Calculated properties

| crystal | space group | theory | result |
|---|---|---|---|
| monoclinic InMg<sub>11</sub>Y | C2/m, no. 12 | r²SCAN | avg. Bader charge (Y) 1.34 e; avg. Bader charge (Mg) 0.76 e; avg. Bader charge (In) -4.80 e |
| orthorhombic Ga<sub>4</sub>CoMg | Pmma, no. 51 | r²SCAN | E<sub>f</sub> -0.17 eV atom⁻¹ |
| monoclinic Rb<sub>2</sub>H<sub>2</sub>Se | C2/c, no. 15 | r²SCAN+rVV10 | electron mass parallel to the b-axis 0.60 mₑ; electron effective mass at 5° from [101] 0.66 mₑ; electron effective mass at 6° from [10−1] 0.89 mₑ |
| monoclinic HgPbK<sub>2</sub>O<sub>4</sub> | P2/m, no. 10 | r²SCAN | energy above the convex hull 22 meV/atom; energy of cohesion 3.18 eV atom⁻¹; calculated density 7.18 g/cm³; formation enthalpy with spin-orbit coupling -1.099 eV atom⁻¹ |
| Au2In3Ga9 | Immm | r²SCAN | cell volume per atom 19.9 Å³/atom |
| orthorhombic CeCs<sub>2</sub>Cl<sub>5</sub> | Pnma, no. 62 | r²SCAN+U | energy above the convex hull 0.0 meV/atom; calculated density 3.55 g/cm³ |
| orthorhombic PtTi<sub>6</sub>C<sub>4</sub> | Cmcm, no. 63 | r²SCAN | E<sub>f</sub> -0.97 eV atom⁻¹ |
| tetragonal CuRh<sub>2</sub>Hf<sub>3</sub> | P4/mmm, no. 123 | r²SCAN | Fermi-level density of states g(E<sub>F</sub>) in the presence of SOC 0.73 per eV per atom; cohesion energy calculated with SO coupling 6.05 eV atom⁻¹ |
| trigonal Pd<sub>2</sub>IrMg<sub>6</sub> | P-3m1, no. 164 | r²SCAN | interband contribution to ε<sub>2</sub> at 0.5 eV 73; interband contribution to ε<sub>2</sub> at 0.75 eV 64; interband contribution to ε<sub>2</sub> at 1 eV 47; interband contribution to ε<sub>2</sub> at 1.25 eV 26; interband contribution to ε<sub>2</sub> at 1.5 eV 18; interband contribution to ε<sub>2</sub> at 2 eV 15 |
| orthorhombic Ga<sub>2</sub>Ir<sub>3</sub>Ni<sub>3</sub> | Pmmm, no. 47 | r²SCAN | elastic tensor component C<sub>11</sub> 428 GPa; elastic tensor component C<sub>12</sub> 99.7 GPa; elastic tensor component C<sub>13</sub> 218 GPa; elastic tensor component C<sub>22</sub> 394 GPa; elastic tensor component C<sub>23</sub> 205 GPa; elastic tensor component C<sub>33</sub> 304 GPa |
| CuInBr4 | P-42c | r²SCAN+rVV10 shifted to the HSE06 gap | theoretical optical absorption onset relative to E<sub>g</sub> 0.05 eV; direct absorption onset at α = 10 μm⁻¹ 3.34 eV; 589 nm absorption coefficient due to k-conserving transitions 0.00 per μm; η<sub>max</sub> of an ideal 0.5 μm thick solar cell (direct transitions only) 10.1 % |
| tetragonal InPdY<sub>2</sub> | P4/mmm, no. 123 | r²SCAN | avg. Bader charge (Y) 1.56 e; avg. Bader charge (Pd) -1.78 e; avg. Bader charge (In) -1.34 e |
| hexagonal dysprosium hexacyanocobaltate | P6<sub>3</sub>/mmc, no. 194 | r²SCAN | Pugh ratio (K/G) 3.57; longitudinal wave speed c<sub>L</sub> 6.21 km s⁻¹; shear wave velocity 2.81 km s⁻¹; average sound speed v<sub>avg</sub> 3.16 km s⁻¹; Θ<sub>D</sub> 336 K; amorphous limit of the lattice thermal conductivity 0.84 W/m-K |
| monoclinic InPt<sub>2</sub>Ge<sub>2</sub> | C2/m, no. 12 | r²SCAN | average interband contribution to Im(ε) in the 800–2500 nm range 21 |
| tetragonal Ir<sub>2</sub>WTa | P4/mmm, no. 123 | r²SCAN | ħω_p (intraband, unscreened) 7.45 eV; minimum principal-axis bare plasma energy ħω_p,min 7.30 eV; lowest volume plasmon energy E<sub>p</sub> 14.28 eV; percentage of solar radiation absorbed by an opaque slab 39 %; visible light transmittance of a 10 nm film 17 %; hyperbolic bandwidth 0.00 eV |
| monoclinic Y<sub>6</sub>Si<sub>2</sub>Te<sub>3</sub>S | C2/m, no. 12 | r²SCAN+rVV10 | Bader volume averaged over Y sites 16.4 Å³; Bader volume averaged over Si sites 34.6 Å³; Bader volume averaged over Te sites 39.7 Å³; Bader volume averaged over S sites 29.6 Å³ |
| orthorhombic In<sub>4</sub>IrRhSr<sub>2</sub> | Amm2, no. 38 | r²SCAN | interband contribution to ε<sub>2</sub> at 0.5 eV 46; interband contribution to ε<sub>2</sub> at 0.75 eV 33; interband contribution to ε<sub>2</sub> at 1 eV 25; interband contribution to ε<sub>2</sub> at 1.25 eV 23; interband contribution to ε<sub>2</sub> at 1.5 eV 20; interband contribution to ε<sub>2</sub> at 2 eV 11 |
| SrCaY2Te4 | P2/m | r²SCAN+rVV10 | Ca NQCC (absolute value) 0.073 MHz; maximum calcium nuclear quadrupole resonance (NQR) frequency 0.015 MHz |
| rhombohedral Ti<sub>3</sub>TeS<sub>8</sub> | R-3m, no. 166 | r²SCAN+rVV10 | effective mass of electrons 0.74 mₑ |
| K3AgH4 | Imm2 | r²SCAN | energy separation between the two highest valence bands 0.00 eV |
| monoclinic C<sub>6</sub>H<sub>12</sub>F<sub>6</sub>O<sub>8</sub>S<sub>4</sub>Sr | C2/c, no. 15 | r²SCAN+rVV10 shifted to the HSE06 gap | static refractive index n(0) 1.57; optical dielectric constant 2.45; real part of the complex refractive index at 589 nm 1.58; static electronic birefringence 0.038; double refraction for 589 nm light 0.040; V<sub>d</sub> 67 |
| RbHS3 | P21 | r²SCAN+rVV10 shifted to the HSE06 gap | principal index of refraction at λ = 589 nm with vibration direction 28° from c 1.92; index of refraction along b at a wavelength of 589 nm 2.12; refractive index n at 12° from [100] (λ = 589 nm) 2.25 |
| C14H24F4N4Ti | P-1 | r²SCAN+rVV10 | per-atom electron population of the occupied N(2p) states 3.1; occupied N 2p band center relative to the valence band maximum -5.69 eV; per-atom electron population of the occupied H(1s) states 0.6; occupied H 1s band center relative to the valence band maximum -5.17 eV; per-atom electron population of the occupied Ti(3d) states 1.9; occupied Ti 3d band center relative to the valence band maximum -4.22 eV |
| monoclinic Cu<sub>2</sub>Ni<sub>2</sub>Mg<sub>7</sub> | C2/m, no. 12 | r²SCAN | Bader volume averaged over Mg sites 7.6 Å³; Bader volume averaged over Ni sites 29.9 Å³; Bader volume averaged over Cu sites 34.4 Å³ |